DFT results

An O atom (bonded to 2 In and 1 Zn; 1.92 Å from the defect) at interstitial H (charge +1; as a hydroxyl; nearest metals Zn at 2.3 Å, In at 2.7 Å, In at 2.7 Å, In at 2.8 Å and Zn at 3.0 Å) in a-InGaZnO$_{4}$ (cooling rate 3 K/ps) was studied in r²SCAN (remark: not checked against measurements; a learned potential made the glass; without the cell's charged background, about 0.2 eV higher per unit of positive charge; with the core hole its sign may differ), where its initial-state O 1s core-level binding energy shift relative to the O average in the defect-free film equals -0.51 eV and its defect-induced initial-state shift in the O 1s binding energy of the same atom equals 0.05 eV.
An O atom (of a hydroxyl; neighbours In at 2.08 Å (which has 5 O), In at 2.19 Å (6 O); H at 0.970 Å; 0.97 Å from the defect) at interstitial H (charge +1; as a hydroxyl; nearest metals In at 2.6 Å, In at 2.6 Å, Ga at 2.8 Å, In at 2.8 Å and In at 3.2 Å) in non-crystalline In-Ga oxide of metal composition In:Ga = 3:1 was studied in r²SCAN (remark: not checked against measurements; a learned potential made the glass; includes a lasting rearrangement of the glass; without the cell's charged background, about 0.2 eV higher per unit of positive charge; with the core hole its sign may differ), where its initial-state O 1s core-level binding energy shift relative to the O average in the defect-free film equals 0.90 eV and its defect-induced initial-state shift in the O 1s binding energy of the same atom equals 0.85 eV.